First-principles data

Task: estimate the MEAM (force field) result for Mn2Ni3 [#166].
Answer: volume 11.5 Å³ per atom

Q: What does DFT-r2SCAN give for MgCdGe [#216]?
A: The volume is 22.0 Å³ per atom.

Task: estimate the PET-OMAD-S (machine-learned potential) result for B4P2BiSb [#156].
Answer: volume 15.1 Å³ per atom

Task: estimate the rev-vdW-DF2 result for ordered Ta0.2Nb0.8As [#166] (at 6 GPa).
Answer: volume 17.7 Å³ per atom

Q: What does DFT-HSE06 give for Cs2O [R-3m]?
A: The volume is 37.7 Å³ per atom.

Task: estimate the DFT-r2SCAN result for Sc2VAsO8 [I-4] (+1% uniaxial strain along [001]).
Answer: volume 10.5 Å³ per atom

Task: estimate the DFT-PBEsol result for Fe3Co2Al3 [#160].
Answer: volume 11.1 Å³ per atom

Q: What does rMS-RPBEl give for Ca3Ag2Ga [P4/mmm]?
A: The volume is 26.1 Å³ per atom.